DFT results

Task: estimate the PBE result for tetragonal strontium hafnium tin oxide Sr2HfSnO6 (#87) (-3% uniaxial strain along [110]) (remark: doubtful).
Answer: hole effective mass (harmonic mean over directions) 2.054 mₑ

Q: What does LDA give for LuZn3PAs2 (P-6m2) (+0.5% uniaxial strain along [0001]) (remark: doubtful)?
A: The hole effective mass (harmonic mean over directions) is 0.133 mₑ.

Q: What does PBEsol give for rhombohedral magnesium zinc sulfide Mg6ZnS7 (#166) (+1% uniaxial strain along [0001])?
A: The hole effective mass (harmonic mean over directions) is 0.972 mₑ, the E_strain is 0.683 meV atom⁻¹ and the uniaxial normal stress (compression negative) is 1.343 GPa.

Q: What does LAK give for orthorhombic barium nickel fluoride (BaNiF4) (#36) (remark: doubtful)?
A: The hole effective mass (harmonic mean over directions) is 7.649 mₑ.

Task: estimate the PBE+D3(BJ) result for InGa3Se2S2 (P3m1) (+2% biaxial strain in the (0001) plane).
Answer: hole effective mass (harmonic mean over directions) 0.205 mₑ, E_strain 6.046 meV atom⁻¹ and mean biaxial stress (tension positive) 2.013 GPa

Q: What does r2SCAN+rVV10 give for cubic mercuric sulfate (HgSO4) (#216) (remark: doubtful)?
A: The hole effective mass (harmonic mean over directions) is 5.936 mₑ.

Task: estimate the LDA result for monoclinic lead tin oxide Pb3SnO4 (#6) (+2% biaxial strain in the (001) plane).
Answer: hole effective mass (harmonic mean over directions) 0.769 mₑ, E_strain 5.180 meV atom⁻¹ and mean biaxial stress (tension positive) 2.284 GPa

Task: estimate the GLLB-SC result for rhombohedral Ag6 Bi1 Sb1 Se6 (#146).
Answer: hole effective mass (harmonic mean over directions) 0.499 mₑ

Q: What does r2SCAN+D3(BJ) give for orthorhombic Na4 O8 S1 Se1 (#22) (-3.6% uniaxial strain along [100], other dimensions held) (remark: doubtful)?
A: The hole effective mass (harmonic mean over directions) is 4.011 mₑ.

Task: estimate the SCAN result for orthorhombic Au3 S2 Ta1 Te2 (#35) (-2.4% biaxial strain in the (010) plane, other dimensions held).
Answer: hole effective mass (harmonic mean over directions) 0.257 mₑ, E_strain 10.35 meV atom⁻¹ and mean biaxial stress (tension positive) -2.612 GPa

Task: estimate the PBE result for In4TeSe2S (Cm).
Answer: hole effective mass (harmonic mean over directions) 0.348 mₑ

Q: What does r2SCAN+rVV10 give for hexagonal boron nitride (BN) (#187) (+1% biaxial strain in the (0001) plane) (remark: doubtful)?
A: The hole effective mass (harmonic mean over directions) is 0.949 mₑ.

Q: What does PBEsol give for KLiSnN2 (P-4m2) (+1% biaxial strain in the (100) plane) (remark: doubtful)?
A: The hole effective mass (harmonic mean over directions) is 1.840 mₑ.

Task: estimate the mBJ result for orthorhombic beryllium zinc hydride Be2ZnH6 (#21) (remark: doubtful).
Answer: hole effective mass (harmonic mean over directions) 2.574 mₑ

Q: What does PBEsol+D3(BJ) give for Ga7AlP8 (P-4m2) (+2.4% biaxial strain in the (001) plane)?
A: The hole effective mass (harmonic mean over directions) is 0.212 mₑ.

Q: What does PBEsol give for orthorhombic yttrium oxide (Y2O3) (#60) (remark: doubtful)?
A: The hole effective mass (harmonic mean over directions) is 1.767 mₑ.